DFT results

With BLYP+D3(BJ), we obtain for the B1 BaS(110) surface (6.8 Å film) an ionization energy of 2.67 eV. Measurements on BaS (cubic, Fm-3m) find an ionisation energy of 4.9 eV (298 K, photoelectric threshold).
With PET-OMat-S (machine-learned potential), we obtain for a Sb_Si center in hexagonal SrAlSi (space group P-6m2, hexagonal) (1 in 8) a substitution energy of 0.13 eV.
With PBEsol, we obtain for a neutral V_Rb center (site 3 of 3) in rhombohedral Rb2Zr3OF12 (space group R-3m, rhombohedral) (36-atom cell) (remark: doubtful) a total magnetic moment per cell of 1 Bohr magnetons.
With r2SCAN, we obtain for a two-dimensional (2D) nanosheet of In2TeSe (remark: doubtful) an electron affinity (EA) of 4.06 eV.
Calculations on tetragonal La4MnFe3Si4 (space group I-42m, tetragonal) with PBEsol yield a formation energy of -0.59 eV atom⁻¹.
Calculations on tetragonal rutile VO2 with PBEsol yield a unit cell dimension a of 4.539 angstrom, a unit-cell parameter c of 2.807 angstrom, a crystallographic density D_x of 4.762 g/cc, a ⟨d_NN⟩ of 1.907 angstrom and a smallest interatomic separation of 1.907 angstrom. As measured, it has a = 4.54 Å (rutile, X-ray diffraction) and a density of 4.65 g/cm³ (tetragonal, theoretical density).
Calculations on trigonal ZrCrCN (space group P3m1, trigonal) with PBEsol yield a cell volume per atom of 10.6 Å³/atom.
Calculations on a neutral V_W center (next to 3 S and 3 Te) in trigonal W2S3Te (space group P3m1, trigonal) (24-atom cell) with PBE+D3(BJ) yield an average outward breathing displacement of the defect's nearest neighbours of -0.040 angstrom and a displacement d_max of the most displaced host atom of 0.303 angstrom.
Calculations on the (11-20) surface of GaBAsSb (space group R3m) (7.7 Å film) with WC yield an ionization energy of 4.88 eV.
With vdW-DF-cx, we obtain for the orthorhombic ZrTa2C3(001) surface (space group Immm, orthorhombic) (19.3 Å film) a density of states within about 0.2 eV of the Fermi energy of 0.304 states/eV per atom.
Calculations on the orthorhombic PdSeS(100) surface (space group Pca21, orthorhombic) (5.7 Å film) with PBEsol yield a vacuum work function of 4.95 eV.
With r2SCAN, we obtain for the (11-20) surface of Al2NP (space group P3m1) (10.5 Å film) a ⟨d_NN⟩ of 1.975 angstrom, a slab thickness between the outermost nuclei of 9.827 angstrom and a smallest interatomic separation of 1.802 angstrom.